Calculated properties

crystal & symmetry & theory & result \\
\hline
PtSc6Se3S2 & C2/m, no. 12 & r2SCAN meta-GGA & mean Pt Bader volume 31.3 Å3; mean Sc Bader volume 11.0 Å3; mean Se Bader volume 29.0 Å3; mean S Bader volume 25.5 Å3 \\
LiV3O3F7 & P1 & r2SCAN+U & mean Li Bader volume 3.3 Å3; mean V Bader volume 7.0 Å3; mean O Bader volume 14.6 Å3; mean F Bader volume 14.2 Å3 \\